1. CaAuC2 (Amm2): rev-vdW-DF2 (remark: doubtful: it includes the strain energy of another functional's geometry) formation energy 0.18 eV per atom
2. YZr2Al (P4/mmm): rVV10 frequency of the lowest Γ-point optical mode (negative values denote imaginary frequencies) 139.2 1/cm
3. ZnIr2Sn2 (P-3m1): DFT-PBEsol average DOS within approximately ±0.2 eV of the Fermi level 0.409 states/eV per atom, VRH shear modulus G 55.76 GPa, E_VRH 149.8 GPa, second-order elastic constant C11 217.0 GPa, second-order elastic constant C12 127.4 GPa, second-order elastic constant C13 119.5 GPa
4. KSnSeS2 (P1): DFT-HSE06 (remark: doubtful: it includes the strain energy of another functional's geometry) mixing enthalpy with respect to P-1 KSnS3 and P-1 KSnSe3 8.160 meV/atom
5. Ti2ZnSn (I-4m2): DFT-PBEsol computed band gap 0.00 eV
6. Be3CdSeTe3 (R3m): r2SCAN+rVV10 harmonic average of the effective mass of holes over crystal directions 0.380 m₀
7. RuAl2 (I4/mmm), -2.25% strain along the [110] axis, no transverse cell relaxation: DFT-r2SCAN frequency of the lowest Γ-point optical mode (negative values denote imaginary frequencies) 264.7 1/cm
8. BaAu2SnTe2Se2 (C2): rSCAN me* 0.41 m₀
9. Sr2Sc3InO8 (Cm), under biaxial strain of +0.75% in the (100) plane: DFT-HSE06 frequency of the lowest Γ-point optical mode (negative values denote imaginary frequencies) 80.38 1/cm
10. TaPt2Ag (I4/mmm): DFT-r2SCAN calculated density 17.74 g/cm3, average nearest-neighbour interatomic distance 2.809 angstrom, cell length a 4.030 angstrom, lattice parameter c 7.827 angstrom, average nearest-neighbor distance at the 12-coordinate Ta site 2.823 angstrom
11. Ba2AlNbO6 (Fm-3m), +2.4% strain applied along the [111] axis: DFT-HSE06 computed min. direct gap 4.394 eV
12. wolframite-type InVO4: DFT-HSE06 computed min. direct gap 3.045 eV
13. ordered K0.5Na0.5ZnP (P4mm): DFT-r2SCAN me* 0.25 m₀
14. SrIrCuZn (R3m), -1.5% strain applied along the [1-100] axis: DFT-r2SCAN average DOS within approximately ±0.2 eV of the Fermi level 0.423 states/eV per atom, mean Fermi velocity ⟨vF⟩ 5.059 10⁵ m/s, ΔE vs. the undeformed cell 2.038 meV/atom, longitudinal stress in uniaxial tension (+) or compression (−) -2.098 GPa
15. MoCu2 (I4/mmm), lattice fixed to that of NbCu2: DFT-r2SCAN average nearest-neighbour interatomic distance 2.611 angstrom, average nearest-neighbor distance at the 12-coordinate Mo site 2.725 angstrom
16. ZnCd2Al2S6 (P1): PET-MAD-S 1.6 (machine-learned potential) formation energy -1.05 eV per atom